Calculations on AgInO6V2 (P4/mmm, tetragonal) with rSCAN (remark: doubtful) yield a magnetization M of 0.1 μB per atom.